We ran HSE06+D3 on C7H7NO3Te [P-1, No. 2] and found that its theoretical min. direct gap is 2.695 eV.
When K2InScI6 [R3, No. 146] is calculated with r²SCAN, the harmonic average of the effective mass of holes over crystal directions is 1.114 mₑ.
When GeSe2 [Pbcn] is calculated with rSCAN, the volume per atom is 24.6 Å³ per atom.
When Mg2Fe2Ge2N [C2/m, No. 12] is calculated with GGA-PBEsol, the volume per atom is 14.1 Å³ per atom.